## the gas-phase reaction Al(N(CH3)2)I2 → AlHI2 + CH3NCH2
RPBE//PBE0-D3(BJ) results
remark: the same calculation in ωB97M-V missed its lab check on main-group barriers
one-step enthalpy of activation, 298 K: 145.4 kJ mol⁻¹

## gas-phase reaction Ti(nPr)Cl3 → TiHCl3 + propene
ωB97M-V//PBE0-D3(BJ) results
remark: not checked against measurements; the saddle lies below the separated products
Δ‡H at 298 K (one step): 123.0 kJ mol⁻¹
Gibbs free energy of activation at 298 K and 1 bar (one step): 126 kJ mol⁻¹
Gibbs free energy of activation at 500 K and 1 bar (one step): 127 kJ mol⁻¹
Gibbs free energy of activation at 700 K and 1 bar (one step): 128 kJ mol⁻¹

## the gas-phase reaction Hf(CH3)2Cp2 + SiH3OH → Hf(OSiH3)(CH3)Cp2 + CH4, second reactant: a molecular model of a lone silanol, in its smallest model; surface modeled: silica
PW6B95-D3(BJ)//ωB97X-D3(BJ) results
remark: not checked against measurements
Δ‡H at 298 K (singlet PES, referenced to separated reactants): 6.5 kJ mol⁻¹

## gas-phase reaction Ti(OEt)4 + NH3 → Ti(NH2)(OEt)3 + EtOH
PBE0-D3(BJ) results
remark: not checked against measurements; the saddle lies below the separated products; the barrier from the reactants' complex may be much higher
enthalpy of activation, ΔH‡, at T = 298 K for a single step, with separated reactants as the zero of enthalpy: 48.6 kJ mol⁻¹
ΔS^‡ of the elementary step at 298 K and 1 bar, vs. separated reactants: -165 J/(mol K)

## ligand-exchange pathway from TiI4 + SiH2Cl2 to TiHI3 + SiHCl2I in the gas phase
PBE0-D3(BJ)//ωB97X-D3(BJ) results
remark: not checked against measurements; the saddle lies below the separated products
Δ‡H at 298 K (singlet PES, referenced to separated reactants): 91.9 kJ mol⁻¹

## gas-phase reaction Al(iBu)Cl2 → AlHCl2 + Me2C=CH2
PBE0-D3(BJ) results
remark: the same calculation in ωB97M-V missed its lab check; the saddle lies below the separated products
Δ‡H at 298 K (one step): 111.4 kJ mol⁻¹
STS − S_reactants at 298 K and 1 bar, single step: -25 J/(mol K)

## the gas-phase reaction SiHCl3 → SiCl2 + HCl
RPBE//PBE0-D3(BJ) results
remark: the same calculation in ωB97M-V missed its lab check on main-group barriers
one-step enthalpy of activation, 298 K: 237.2 kJ mol⁻¹

## gas-phase reaction Si(iBu)(NMe2)3 → SiH(NMe2)3 + Me2C=CH2
PBE0-D3(BJ) results
remark: not checked against measurements
Δ‡H at 298 K (one step): 304.8 kJ mol⁻¹
STS − S_reactants at 298 K and 1 bar, single step: -13 J/(mol K)

## the gas-phase silylation Ru(acac)2(CO)2 + SiH4 → Ru(SiH3)(acac)(CO)2 + Hacac, Hacac: acetylacetone (enol), acac: acetylacetonate
ωB97M-V//ωB97X-D3(BJ) results
remark: not checked against measurements; part of the path wasn't followed, so the barrier may be higher
Δ‡H at 298 K (singlet PES, referenced to separated reactants): 95.4 kJ mol⁻¹

## gas-phase reaction Hf(CH3)2Cp2 + SiH3NHSiH3 → Hf(N(SiH3)2)(CH3)2Cp + CpH, second reactant: a molecular model of an imide bridge; surface modeled: silicon nitride
r²SCAN-D4//ωB97X-D3(BJ) results
remark: not checked against measurements
Δ‡H at 298 K (singlet PES, referenced to separated reactants): 110.6 kJ mol⁻¹

## gas-phase reaction Hf(OtBu)4 + H2O → Hf(OH)(OtBu)3 + tBuOH
ωB97M-V//PBE0-D3(BJ) results
remark: not checked against measurements; the saddle lies below the separated products; the reactants first form a complex; the barrier from the reactants' complex may be much higher
enthalpy of activation, ΔH‡, at T = 298 K for a single step, with separated reactants as the zero of enthalpy: -16.2 kJ mol⁻¹
activation Gibbs energy ΔG‡ at 298 K and 1 bar for a single step, with separated reactants as the zero of energy: 46 kJ mol⁻¹
activation Gibbs energy ΔG‡ at 500 K and 1 bar for a single step, with separated reactants as the zero of energy: 88 kJ mol⁻¹
activation Gibbs energy ΔG‡ at 700 K and 1 bar for a single step, with separated reactants as the zero of energy: 129 kJ mol⁻¹

## the gas-phase reaction Ga(NEtMe)3 → Ga(NHMe)(NEtMe)2 + C2H4
PBE0-D3(BJ) results
remark: not checked against measurements
Δ‡H at 298 K (one step): 260.7 kJ mol⁻¹
STS − S_reactants at 298 K and 1 bar, single step: 1 J/(mol K)